Simulation summary

Al2In5NP6 (P1), substitutional C impurity at the P site (site 3 of 6), 1/12 substitution by HSE06 → calculated largest energy gap near the Fermi level 0.784 eV, calculated energy separation between the highest filled and lowest empty states 0.000 eV
Y-Pt-Ga-Al compound YPt4Ga2Al (R-3m), substitutional Pd impurity at the Pt site (4-fold site), 1/16 substitution by r²SCAN → lattice constant a 4.267 angstrom, c-axis lattice parameter 25.66 angstrom, average distance from the dopant site to its 4 nearest neighbors 2.480 angstrom, relative change in mean atomic volume -0.102 %
cesium lanthanum bismuth sulfide (Cs2La2Bi2S) (I4/mmm) by HSE06 → calculated energy gap 0.0 eV
Ag3F2S (C2/m), substitutional Se impurity at the S site, 1/5 substitution by MACE-MPA-0 (machine-learned potential) → ΔE_sub -0.1 eV
Pb2Sn4S3Se3 (P-3m1) by MACE-MPA-0 (machine-learned potential) → G_VRH 20.56 GPa, VRH Young's modulus 54.11 GPa, C11 75.03 GPa, C12 30.39 GPa, C13 41.17 GPa, C33 64.61 GPa
α-calcium fluoride, substitutional Nb impurity at the Ca site, Nb doping level: 12.5% by r²SCAN (remark: doubtful: a missing or small moment may come from starting with too little spin, or none) → net μ_spin per cell 1 μ_B, maximum spin magnetic moment on a single atom 0.694 μ_B
Cu3Ge4Na2O12 (P-1), substitutional Sb impurity at the Ge site (5-fold site), 1/8 substitution by r²SCAN (remark: not the ground state) → maximum spin magnetic moment on a single atom 0.671 μ_B
lanthanum iron silicide (LaFeSi2) (R-3m), (11-20) surface, thickness t = 7.8 Å by PBEsol (remark: doubtful) → density of electronic states g(E) within roughly 0.2 eV on either side of the Fermi level 0.851 states/eV per atom, spin polarization P close to the Fermi level -2.34 %, maximum spin magnetic moment on a single atom 1.923 μ_B
Ru2Co2NiAl5 (R-3m) by SevenNet-l3i5 (machine-learned potential) → volume 12 Å3/atom
Sr-Mg-Au compound Sr3Mg4Au4 (Immm), substitutional Li impurity at the Au site (9-fold site), 1/12 substitution by r²SCAN → density of electronic states g(E) within roughly 0.4 eV on either side of the Fermi level 0.481 states/eV per atom
Ta3W4Cr (P4/mmm), (110) surface, 11.1 Å film by r²SCAN → surface energy γ 3.1 J/m2
C4N4TaZr7 (Pm) by optB86b-vdW (remark: doubtful: it includes the strain energy of another functional's geometry) → ΔEf -1.3 eV per atom
Au2SbTe (R-3m), (11-20) surface, 8.1 Å film by mTASK → electron work function 4.5 eV
Zn3Sb2O6 (P21/c) by HSE06 → electron effective mass m* 2.10 m_0
titanium aluminum phosphide (Ti6Al2P) (P-62m), neutral Ti vacancy (13-fold site), pure-element reservoirs, 54-atom supercell by MS0 (remark: doubtful: it includes the strain energy of another functional's geometry) → formation energy E_f 2.9 eV
AlAsSZn (R3m), (11-20) surface, thickness t = 7.8 Å by PBEsol → surface energy γ 0.6 J/m2